DFT results

Fe on Si's site in α-quartz SiO2 in P3221 (net spin 3 μB at charge +1 and 4 μB at charge 0) was studied in HISS, where its mass-weighted lattice relaxation ΔQ between the +1 and 0 charge states equals 2.44 amu^½ Å and its maximum atomic displacement between charge states +1 and 0 equals 0.23 angstrom.
Within DFT-HSE06, a F–H defect pair (F$_\text{O}$–H$_\text{i}$) in monoclinic HfO$_{2}$ (on the O site with 4 Hf neighbours at a mean 2.20 Å, net spin 1 μB at charge -1 and 0 μB at charge -2, in a metastable form at charge -1) (remark: it has rearranged away from the named sites; one charge is never the lowest (negative U)) is found to have a mass-weighted lattice relaxation ΔQ between the -1 and -2 charge states of 2.86 amu^½ Å and a maximum atomic displacement between charge states -1 and -2 of 0.22 angstrom.
Within DFT-r2SCAN, a Co interstitial defect in wurtzite GaN (net spin 3 μB at charge +2 and 2 μB at charge +1) is found to have a mass-weighted lattice relaxation ΔQ between the +2 and +1 charge states of 1.49 amu^½ Å and a maximum atomic displacement between charge states +2 and +1 of 0.07 angstrom.
Within DFT-HSE06, N-site Ge in β-N$_{4}$Si$_{3}$ (on the N site with 3 Si neighbours at a mean 1.73 Å, net spin 0 μB at charge +3 and 1 μB at charge +2, in a metastable form at charge +3) (remark: one charge is never the lowest (negative U)) is found to have a mass-weighted lattice relaxation ΔQ between the +3 and +2 charge states of 4.86 amu^½ Å and a maximum atomic displacement between charge states +3 and +2 of 0.66 angstrom.
Within DFT-HSE06, a F–vacancy defect pair (F$_\text{C}$–Vac$_\text{Si}$) in 4H-CSi (on the hexagonal site of Si and the quasi-cubic site of C, net spin 1 μB at charge +2 and 2 μB at charge +1) (remark: may be a broken-symmetry spin state) is found to have a mass-weighted lattice relaxation ΔQ between the +2 and +1 charge states of 0.75 amu^½ Å and a maximum atomic displacement between charge states +2 and +1 of 0.08 angstrom.
Within DFT-HSE06, Te on a lattice site in diamond cubic Si (net spin 1 μB at charge +1 and 0 μB at charge 0) is found to have a mass-weighted lattice relaxation ΔQ between the +1 and 0 charge states of 0.31 amu^½ Å and a maximum atomic displacement between charge states +1 and 0 of 0.02 angstrom.